Computed values

compound, symmetry, case, experiment, theory, calculated band gap [eV]
Ti5Co4Al, P4/mmm, -1% biaxial strain in the (110) plane, -, DFT-r2SCAN, 0.0
LaY4ScO9, Cm, -, -, ωB97X, 10.6
Hf5Al3, I4/mcm, -, -, DFT (LDA), 0.0
C6N12O16, P2_1/c, under 3 GPa pressure, -, DD-PBE0, 5.4
Ti2I5Br, Amm2, "biaxial ε_∥ = +3%, (001) plane", -, rMS-RPBEl, 0.6
Al2NP, Pmma, -, -, HSE06+D3, 1.1
Al2CoMn, P4/mmm, -, -, DFT-HSE06, 0.0
Ga4Sc5, C2/m, -, -, rVV10, 0.0
C18H14N2S4, P21/c, +1% biaxial strain in the (100) plane, -, HSE06+D3(BJ), 3.0
Pb2YSbO6, Fm-3m, on the lattice of Ba2YSbO6, -, evGW0@r2SCAN, 2.7
AgAlS2 (silver aluminum sulfide), Pna2_1, -1.5% [001] uniaxial strain, "unstrained AgAlS2 (chalcopyrite, I-42d): band gap 3.13 eV", HSE12s, 3.5
Pb4H6Cl10Si4, P-1, -2.4% [100] uniaxial strain, -, B3PW91, 3.3
Sn2Si5C, I-4, "biaxial ε_∥ = +2.4%, (001) plane", -, PBE0, 1.2
WTa11, Cmmm, "biaxial ε_∥ = +4.5%, (001) plane", -, BEEF-vdW, 0.0
C2H6Hg2O6Te2, C2/c, under 6 GPa pressure, -, r2SCAN+D4, 2.1
LiCuZnHfS4, P222, "+2% uniaxial strain along [010], other dimensions held", -, DFT-HSE06, 2.5